Simulation summary

## Zr3Pd2In in P4/mmm, (110) surface, 8.9 Å film
MACE-MPA-0 (machine-learned potential) results
surface energy: 1.31 J/m²

## Mg13Mn in C2/m, (010) surface, 8.7 Å film
DFT-PBEsol results
remark: not the ground state
surface energy: 0.85 J/m²

## (11-20)-oriented rhombohedral BaIrNiCu surface in R3m, 8.4 Å slab
DFT (r2SCAN) results
remark: doubtful: it includes the strain energy of another functional's geometry
surface energy: 1.40 J/m²

## Zr6SiSb2 in P-62m, (10-10) surface, 6.5 Å film
DFT-PBEsol results
surface energy: 1.63 J/m²

## (010)-oriented monoclinic Y2ZnSn surface in P21/m, 8.4 Å slab
hybrid DFT (HSE06) results
remark: doubtful: it includes the strain energy of another functional's geometry
surface energy: 1.13 J/m²

## (010)-oriented eta-AuSn4 surface in Ccce, 5.9 Å slab
DFT (r2SCAN) results
surface energy: 0.36 J/m²

## (101)-oriented tetragonal MgSc4Al5 surface in P4/mmm, 6.2 Å slab
hybrid DFT (HSE06) results
remark: doubtful: it includes the strain energy of another functional's geometry
surface energy: 1.38 J/m²

## (001)-oriented monoclinic Au3CuIn surface in P21/c, 8.3 Å slab
DFT (r2SCAN) results
surface energy: 0.87 J/m²

## (11-20)-oriented rhombohedral GaAl2B2As5 surface in R3m, 5.6 Å slab
r2SCAN+D4 results
surface energy: 0.84 J/m²

## (001)-oriented tetragonal Ag2Cu5 surface in I4/mmm, 11.9 Å slab
DFT (r2SCAN) results
surface energy: 0.99 J/m²

## (10-10)-oriented hexagonal ZrIrP surface in P-62m, 22.1 Å slab
DFT-PBEsol results
surface energy: 2.35 J/m²

## (100)-oriented tetragonal TaRuCo2 surface in I4/mmm, 3.7 Å slab
DFT-PBEsol results
surface energy: 3.06 J/m²

## CdHgS2 in P-4m2, (100) surface, 14.5 Å film
Stillinger-Weber (force field) results
surface energy: 0.79 J/m²

## (100)-oriented orthorhombic PbSn2Te3 surface in Immm, 4.5 Å slab
HSEsol+SOC results
remark: doubtful: it includes the strain energy of another functional's geometry
surface energy: 0.22 J/m²

## BiGaO3 in R-3, (11-20) surface, 10.3 Å film
DFT (r2SCAN) results
surface energy: 0.68 J/m²

## (100)-oriented monoclinic Fe2Pd8Al surface in C2/m, 13.2 Å slab
DFT (r2SCAN) results
surface energy: 1.86 J/m²

## CaSn2Bi2 in R-3m, (10-11) surface, 7.7 Å film
PET-OMat-S (machine-learned potential) results
surface energy: 0.55 J/m²

## (11-20)-oriented hexagonal Ti4AlSiN2 surface in P-6m2, 5.9 Å slab
r2SCAN+D3(BJ) results
surface energy: 2.67 J/m²

## Cu3AsSe4 in Pmn21, (010) surface, 13.4 Å film
DFT (r2SCAN) results
surface energy: 0.27 J/m²

## (010)-oriented monoclinic Mg2GaGe surface in P21/m, 7.9 Å slab
r2SCAN+SOC results
remark: doubtful: it includes the strain energy of another functional's geometry
surface energy: 0.86 J/m²

## (101)-oriented tetragonal RhSn4 surface in P4/nbm, 8.5 Å slab
PET-OMat-S (machine-learned potential) results
surface energy: 0.56 J/m²

## Co4NiIn5 in P4/mmm, (110) surface, 4.4 Å film
HSE12 results
remark: doubtful: it includes the strain energy of another functional's geometry
surface energy: 0.50 J/m²

## (100)-oriented tetragonal Co2PtSi2 surface in P4/mbm, 9.9 Å slab
DFT-PBEsol results
surface energy: 2.25 J/m²

## (110)-oriented tetragonal MgZr3Ti2 surface in P4/mmm, 8.5 Å slab
SevenNet-l3i5 (machine-learned potential) results
surface energy: 1.04 J/m²